First-principles data

According to rVV10, LaAuSTe (R-3m) has an electronic density of states near the Fermi level (within about 0.2 eV) of 0.030 states/eV per atom.
According to r2SCAN+SOC, the (110) surface of Ag2Cu7 (Immm) (4.2 Å film) (remark: doubtful) has an electronic density of states near the Fermi level (within about 0.2 eV) of 0.316 states/eV per atom.
At the HSE12 level, a (0001) film of Pt2Cu (about 13 Å thick) (remark: doubtful) shows an electronic density of states near the Fermi level (within about 0.2 eV) of 0.532 states/eV per atom.
At the HSE06 hybrid DFT level, the (10-10) surface of SrAu6Si (R-3m) (7.7 Å film) shows an electronic density of states near the Fermi level (within about 0.2 eV) of 0.235 states/eV per atom.
According to HSE06 hybrid DFT, the (100) surface plane of GePt₈ (I4/mmm, tetragonal) (slab thickness = 4.1 Å) has an electronic density of states near the Fermi level (within about 0.2 eV) of 0.962 states/eV per atom.
At the r2SCAN+D3(BJ)-ATM level, the (100) surface plane of Ag₈In (I4/mmm, tetragonal) (slab thickness = 17.3 Å) (remark: doubtful) shows an electronic density of states near the Fermi level (within about 0.2 eV) of 0.248 states/eV per atom.
At the GAM level, the (101) surface plane of FeHf₄Si (P4/mcc, tetragonal) (slab thickness = 4.1 Å) shows an electronic density of states near the Fermi level (within about 0.2 eV) of 1.102 states/eV per atom.
According to HSE06 hybrid DFT, a slab model of the (111) surface of ordered W₀.₅Mo₀.₅ (ca. 7 Å thick, outermost tungsten exchanged for tantalum) has an electronic density of states near the Fermi level (within about 0.2 eV) of 0.454 states/eV per atom.
At the TM level, the (100) surface plane of Pd₃Se (Cmcm, orthorhombic) (slab thickness = 11.5 Å) shows an electronic density of states near the Fermi level (within about 0.2 eV) of 0.614 states/eV per atom.
At the r2SCAN meta-GGA level, the (10-10) surface of Zr3Rh2PdAl3 (P-62m) (6.2 Å film) shows an electronic density of states near the Fermi level (within about 0.2 eV) of 0.915 states/eV per atom.
At the DFT-LDA level, the (111) surface plane of Al₂CY₆ (Fm3̄m, cubic) (slab thickness = 22.1 Å) shows an electronic density of states near the Fermi level (within about 0.2 eV) of 0.699 states/eV per atom.
According to GAM, the (100) surface plane of MoPt₄ (I4/m, tetragonal) (slab thickness = 6.2 Å) has an electronic density of states near the Fermi level (within about 0.2 eV) of 1.161 states/eV per atom.